crystal, functional, OH adsorption energy (HSE06+D4) [eV]
zinc blende ZnO(1 1 0) surface, the study of adsorption in HSE06+D4 (starting from r²SCAN's structures), 1.58